According to DFT (PBE), W6YP4Cl4 [P-1, #2] (uniaxial [010] strain of -0.8%) has a longest distance from W to its first shell of neighbours of 3.086 Å and a mean transverse strain of 0.114 %.

At the DFT (r2SCAN) level, WNbCN [Pmma, #51] (-4.5% (001) biaxial strain) shows a longest distance from W to its first shell of neighbours of 2.164 Å and a strain normal to the (001) plane of 2.958 %.